r²SCAN run on Ga₅Pd₂Sr (Immm, #71), strontium-site sodium, 1-in-4 replacement finished: density of states within about 0.4 eV of the Fermi level = 0.309 states/eV per atom
r²SCAN+SOC run on Al₄InAg₃Ba₂ (P4̄m2, #115), neutral barium vacancy, 30 atoms per supercell finished: density of states within about 0.4 eV of the Fermi level = 0.520 states/eV per atom
HSE06 run on Sr5InAl8 (R-3m), neutral Al vacancy (3-fold site), 28-atom cell finished: density of states within about 0.4 eV of the Fermi level = 0.398 states/eV per atom
r²SCAN run on Ba2SrMg (P4/mmm), In substituting for Mg, 1 in 8 finished: density of states within about 0.4 eV of the Fermi level = 1.156 states/eV per atom
r²SCAN+SOC run on Ca2AuCu (P4/mmm) finished: density of states within about 0.4 eV of the Fermi level = 0.591 states/eV per atom
LDA run on Y₈Ge₃TeSe₄ (R3̄m, #166), selenium-site iodine (site 1 of 2), 1-in-8 replacement finished: density of states within about 0.4 eV of the Fermi level = 0.299 states/eV per atom
r²SCAN run on Ni₇RhYMg₃ (R3m, #160), rhodium-site gold, 1-in-4 replacement finished: density of states within about 0.4 eV of the Fermi level = 0.874 states/eV per atom
r²SCAN+SOC run on Zr2TaMoC4 (P1), neutral H interstitial, 32-atom cell finished: density of states within about 0.4 eV of the Fermi level = 0.291 states/eV per atom
r²SCAN run on CuBaSi (P4/nmm, #129) finished: density of states within about 0.4 eV of the Fermi level = 0.510 states/eV per atom
r²SCAN run on Ag2SnSb (P21/m), neutral Sn vacancy, 32-atom cell finished: density of states within about 0.4 eV of the Fermi level = 0.353 states/eV per atom
SCAN run on Sn₃InAg₁₂ (P4/mmm, #123) finished: density of states within about 0.4 eV of the Fermi level = 0.313 states/eV per atom
r²SCAN run on NiIrGe₂Si₂ (R3̄m, #166), germanium-site aluminum, 1-in-8 replacement finished: density of states within about 0.4 eV of the Fermi level = 0.269 states/eV per atom